Calculated properties

ZrN/GaSb(110) stack / r2SCAN with HSE06 band edges (remark: this method failed a lab check: a barrier's change between two contacts on one III–V crystal; this method failed a lab check: a barrier's change between two nitrides or other such compounds on Si or Ge) / barrier height Φ_Bn 0.594 eV / barrier height Φ_Bp -0.0561 eV
orthorhombic SrCaSi(001)/HfO2(010) (Pbca) interface / r2SCAN+rVV10 / work of interfacial separation 1.38 J m⁻² / shortest interatomic distance across the interface 2.25 Å / interface dipole barrier -1.71 eV
monoclinic Al2O3(100)/cubic CaTe(100) interface / r2SCAN+rVV10 / work of interfacial separation 0.313 J m⁻² / shortest interatomic distance across the interface 2.92 Å / interface dipole barrier -0.276 eV
InP–In0.5625Ga0.4375As heterointerface, strained to InP (110) / HSE06 + SOC / CBM of In0.5625Ga0.4375As relative to InP -0.321 eV / VBM of InP relative to In0.5625Ga0.4375As -0.455 eV / calculated bandgap of InP 1.38 eV / calculated bandgap of In0.5625Ga0.4375As 0.608 eV
fcc Pd(110)/spinel Mg2GeO4(110) interface / r2SCAN+rVV10 (remark: this method failed a lab check: work of separation) / work of interfacial separation 1.79 J m⁻²
Pm-3m LuMg(100) on I-42m Cu2ZnGeSe4(001) / r2SCAN+rVV10 (remark: this method failed a lab check: work of separation) / work of interfacial separation 3.25 J m⁻²
hexagonal AuSn(10-10)/trigonal BaMg2P2(10-11) interface / r2SCAN+rVV10 (remark: this method failed a lab check: work of separation) / work of interfacial separation 0.751 J m⁻²
Pm-3m LaAlO3(100) on Pm-3m SrTiO3(100), fit 2 / r2SCAN+rVV10 with HSE06 band edges / VBM of LaAlO3 relative to SrTiO3 -0.269 eV / CBM of LaAlO3 relative to SrTiO3 1.26 eV [observed: the interface of SrTiO3 with LaAlO3: valence band offset 0.35 eV (SrTiO3's edge is the higher, LaAlO3 film grown by molecular beam epitaxy on SrTiO3, core-level photoemission)]
Fm-3m MgO(100) on R-3m B6P(10-11) / r2SCAN+rVV10 / work of interfacial separation 0.493 J m⁻² / shortest interatomic distance across the interface 2.66 Å / interface dipole barrier -0.335 eV
BN/WTeSe bilayer / HSE06 with r2SCAN's spin-orbit shift / calculated bandgap of WTeSe 1.49 eV / calculated bandgap of BN 5.65 eV
Fm-3m Au(110) on P-3m1 Ba3MgNb2O9(11-20), fit 3 / r2SCAN+rVV10 / shortest interatomic distance across the interface 2.11 Å / interface dipole barrier 0.768 eV
In8SbAs7 (F-43m) / r2SCAN+rVV10 / adhesion energy per unit area on Mg(0001) calculated with r2SCAN+rVV10 1.03 J m⁻² / wetting ratio W_ad/2γ with Mg(0001) (r²SCAN+rVV10) 0.728
cubic TiN(100)/tetragonal Co2B(110) interface / r2SCAN+rVV10 / work of interfacial separation 2.96 J m⁻² / shortest interatomic distance across the interface 1.95 Å / work function difference (TiN minus Co2B) -2.01 eV
In0.125Al0.6875Ga0.1875As–In0.0625Al0.625Ga0.3125As heterointerface, strained to In0.5625Al0.4375P (001) / HSE06 + SOC / CBM of In0.0625Al0.625Ga0.3125As relative to In0.125Al0.6875Ga0.1875As 0.0147 eV / VBM of In0.125Al0.6875Ga0.1875As relative to In0.0625Al0.625Ga0.3125As -0.0279 eV / calculated bandgap of In0.125Al0.6875Ga0.1875As 1.94 eV / calculated bandgap of In0.0625Al0.625Ga0.3125As 1.92 eV
cubic Mo3Ge(100) contact on orthorhombic RuSb2(101) / r2SCAN+rVV10 with HSE06 band edges (remark: this method failed a lab check: a barrier's change between two metals on one substrate) / barrier height Φ_Bn 0.469 eV / barrier height Φ_Bp 0.0530 eV
GaN channel with an a-Hf0.8Sm0.2O1.9 dielectric / r2SCAN with hybrid band edges (remark: a learned potential made the glass; this method failed a lab check: barrier for electrons; 4f levels left out) / conduction-edge offset (Hf0.8Sm0.2O1.9 relative to GaN) 1.78 eV
rhombohedral InF3(10-14)/rhombohedral InBO3(10-14) / r2SCAN+rVV10 with HSE06 band edges / VBM of InF3 relative to InBO3 -1.84 eV / CBM of InF3 relative to InBO3 -0.159 eV
Rh3Si4 (Pnma, no. 62) / DFT (r2SCAN) / volume per atom 14.2 Å^3/atom
cubic SrCl2(110)/orthorhombic GeAsSe(001) interface / r2SCAN+rVV10 / work of interfacial separation 0.244 J m⁻² / shortest interatomic distance across the interface 3.49 Å / interface dipole barrier -0.0453 eV
a-SiO2–AuBi interface / r2SCAN with HSE06 band edges (remark: a learned potential made the glass; doubtful) / barrier height Φ_Bp 5.22 eV
tetragonal BiOBr(001)/β-ZrMo2O8(001) / r2SCAN+rVV10 with HSE06 band edges / VBM of BiOBr relative to ZrMo2O8 1.21 eV / CBM of BiOBr relative to ZrMo2O8 -0.323 eV
δ-NbN(100)/cubic BaS(100) interface, lattice match 2 / r2SCAN+rVV10 / shortest interatomic distance across the interface 2.81 Å / interface dipole barrier 0.921 eV
Cr(110) on top of anti-CdI2-type Nb2C(01−12) / r2SCAN+rVV10 / work of separation (WoS) 3.70 J m⁻² / work of adhesion (capped at twice the metal surface energy) 3.70 J m⁻² / Young–Dupré contact angle 79.5 ° / separation between the metal and substrate slabs 1.95 Å
arsenene/Sb2Te3 bilayer / r2SCAN+rVV10 / interface binding energy 14.5 meV/Å^2 / separation between the two sheets 3.48 Å / interfacial dipole step ΔV 0.0643 eV